Simulation summary

Calculations on orthorhombic antipolar ZrO2 (space group No. 61, Pbca) containing iron on 18.8% of its cation sites and charge-balancing oxygen vacancies on 4.69% of its O sites (stress-free, one quasi-random Zr26Fe6O61 cell) with DFT (PBEsol) (remark: not checked against measurements) yield a minimum pseudocubic lattice parameter of 5.004 Å, a bpc (apc ≤ bpc ≤ cpc) of 5.058 Å and a longest pseudocubic lattice parameter of 5.207 Å.

Calculations on an O atom (bonded to 1 Al at 1.86 Å and 2 Zr at 2.05 to 2.13 Å; 2.9 Å from the defect's centre; 1.6 Å into the amorphous ZrO2 from the interface) at an O vacancy (charge +1; spin moment 1 μB; 3.1 Å into the amorphous ZrO2 from the interface) in a stack of amorphous ZrO2/amorphous Al2O3 heterostructure with HSE06 ΔSCF (remark: atoms' shifts narrowly missed their lab check; one small model of the interface; the mean of any spin-split line; includes a wider rearrangement of the stack) yield a XPS binding-energy shift of O 1s from the same atom's defect-free value of 0.53 eV.

With DD-r2SCAN, we obtain for a Re-for-Si substitution (Re_Si) in 4H-silicon carbide (on the quasi-cubic site of Si, net spin 2 μB at charge +1 and 1 μB at charge 0) an E(+/0) - E_VBM of 2.18 eV and an E_CBM - E(+/0) of 1.32 eV.

Calculations on a freestanding 0.65-nm-diameter nanowire oriented along the [2-1-10] direction of VSi2 (vanadium disilicide) (space group P6222) (12 atoms per repeat, as V4Si8) with DFT (r2SCAN) (remark: partly reconstructed from the ideal cut; magnetic here, unlike the bulk, perhaps spuriously; functionals differ widely on its moments) yield a maximum magnetic moment per atomic site of 1.56 μB, a lowest site magnetic moment (largest moment taken as positive) of -1.14 μB and a net magnetic moment per 12-atom cell (sum of atomic moments) of 0.77 μB.

Calculations on the close-packed step with a triangular microfacet (type B) between (111) terraces of Cu (copper) (space group Fm-3m) (unreconstructed, one layer high, from the vicinal (775) surface with terraces 13.8 Å wide) with DFT (PBEsol) (remark: the same calculation in r2SCAN+rVV10 missed its lab check) yield a formation energy per step-edge period of 298 meV and a ledge energy per unit length of 118.2 meV/Å.

Calculations on HfCl4 adsorbed on a full inhibitor layer of benzotriazole (bound by benzotriazole + NH2* → C6H4N3* + NH3; 3.4 per nm²) on non-crystalline Si3N4 with 4.3 surface NH2 and 4.3 surface NH per square nanometer (1.16 nm² cell) with transition-state theory on optB88-vdW//r2SCAN+rVV10 (remark: not checked against measurements; one patch of a glass that a learned potential made; the slab has a lower form; with estimated vibrations) yield an Arrhenius desorption activation energy of the intact molecule at 250 °C of 0.65 eV, a log10 of the molecular desorption rate constant in s⁻¹ at 150 °C of 8.8, a log10 of the molecular desorption rate constant in s⁻¹ at 250 °C of 10.3 and a log10 of the molecular desorption rate constant in s⁻¹ at 350 °C of 11.2.

With ωB97M-V//ωB97X-D3(BJ), we obtain for the gas-phase dissociation In(NH2)3⁺ → In(NH2)2⁺ + NH2 (remark: not checked against measurements) a 0 K dissociation energy of 1.29 eV.

Calculations on a B atom (bonded to 3 F, and to O of the surface) of intact adsorbed BF3 on dried amorphous SiO2, with strained, exposed Si and 1.4 free OH per nm² (coverage 0.69 per nm²) with HSE06 ΔSCF on r2SCAN+rVV10 geometries (remark: not checked against measurements; one small patch, and a learned potential made the glass; the surface is metastable, as it has a lower form; at best metastable, as a reacted form is lower) yield a boron 1s core-electron binding energy shift (ΔCEBE) from B bonded to 3 F in gaseous BF3 of -3.33 eV.